Q: What does HSE06 give for a vacant In site near the interface of HfO₂ with In-terminated InAs(001) (cation-terminated InAs(001)/HfO₂, lower face, interface 2, 1.0 Å inside the InAs, 2 As + 2 O site coordination) (remark: one site in one model; one charge is only metastable; the defect moves or rebonds away from this site; this method missed its lab check)?
A: The vertical charge transition level above the InAs VBM (charge +2 → +3) is -0.06 eV, the Franck-Condon relaxation energy in charge state +3 after the vertical transition from +2 is 0.60 eV and the ΔQ = (Σ mi ΔR_i²)^½ between charge states +3 and +2 is 8.9 amu^½ Å.